First-principles data

[PBE against the same mixture] CsAs3F10 in Cm, compare: mixture: formation energy from competing phases (GGA-PBE) = 27 meV atom⁻¹
[r²SCAN] N4Nb3Y in R-3m: B0 = 279 GPa
[r²SCAN] LiTlO2 in P2/m: formation enthalpy = -1.2 eV per atom
[r²SCAN] FeMn5Y3 in P1: formation enthalpy = 0.0 eV per atom
[r²SCAN+rVV10] ScCrS3 in R-3: mass per unit volume = 3.41 g cm⁻³, formation energy ΔEcp relative to the most competing phases = 73 meV atom⁻¹, cohesive energy = 5.00 eV per atom
[r²SCAN] BCu3O3 in R32: net spin moment = 0.0 μ_B/atom
[r²SCAN] CuMnS2Tl in I-4m2: atomic volume = 21 Å3/atom
[r²SCAN+U] BiFe3O6 in R3: atomic volume = 11 Å3/atom
[r²SCAN+U] Fe2Li2MoO5 in C2/m: calculated direct gap Eg^dir = 1.04 eV
[GGA-PBE] AlF6Li3 in R3: mass per unit volume = 2.75 g cm⁻³, formation energy ΔEcp relative to the most competing phases = 12 meV atom⁻¹, cohesive energy = 4.73 eV per atom
[r²SCAN] Na6VH8 in Fm-3m: H Bader charge = -0.76 e
[r²SCAN] MnSe in P6422: formation enthalpy = -0.8 eV per atom [experiment: MnSe (α, Fm-3m): formation enthalpy = -177.9 kJ/mol (298 K)]
[r²SCAN] Na4Pb5Mn2Te9 in I4/mmm: net spin moment = 0.0 μ_B/atom
[HSE] KMo2Br7 in Fmm2: atomic volume = 31 Å3/atom
[r²SCAN+U+rVV10] CrO6Ra2W in C2/m: maximum local moment m_max = 2.32 μB
[r²SCAN] FeKOSe in Ima2: calculated E_gap = 1.6 eV
[r²SCAN] YbAu2 in I4/mmm: formation enthalpy = -0.8 eV per atom
[r²SCAN] Cu4Pt5Sb in C2/m: atomic volume = 15 Å3/atom
[r²SCAN+rVV10] BrCaCl2Rb in P4mm: atomic volume = 32 Å3/atom
[HSE06+D3] BiLuO2Se in Cmcm: atomic volume = 17 Å3/atom
[r²SCAN] jadeite (AlNaO6Si2) in C2/c: modulus of elasticity in shear = 88.4 GPa, E = 219 GPa [experiment: shear modulus = 84 GPa (clinopyroxene)]
[GGA-PBE] Zn2NCl in Pna21: mass per unit volume = 4.19 g cm⁻³, formation energy ΔEcp relative to the most competing phases = -38 meV atom⁻¹, cohesive energy = 2.72 eV per atom
[r²SCAN] AlCd2Lu in Fm-3m: B0 = 71 GPa
[r²SCAN] Li12Ba4La in Pmm2: maximum local moment m_max = 0.46 μB, volume magnetization μ0M = 0.00 T, abs(P(EF)) = 0.0 %, energy change from FM to the most stable non-FM ordering = -4 meV per magnetic atom
[r²SCAN+rVV10] pyrophyllite-1Tc (AlHO6Si2): atomic volume = 10 Å3/atom
[HSE] Cu3S2Tl in P63/mmc: atomic volume = 27 Å3/atom
[r²SCAN] In2Ni3Pd3Si in P-62m: formation enthalpy = -0.4 eV per atom
[r²SCAN] PdPtSe2 in P42/m: B0 = 112 GPa
[HSE] In2Mg2S5 in P-3m1: calculated direct gap Eg^dir = 2.16 eV
[r²SCAN] Ba2O6SbTl in C2/m: mass per unit volume = 7.74 g cm⁻³, formation energy ΔEcp relative to the most competing phases = -46 meV atom⁻¹, cohesive energy = 4.69 eV per atom
[HSE] Cs2PbSn in Cmm2: calculated direct gap Eg^dir = 1.11 eV
[r²SCAN] Hf6NiTe2 in P-62m: formation enthalpy = -0.5 eV per atom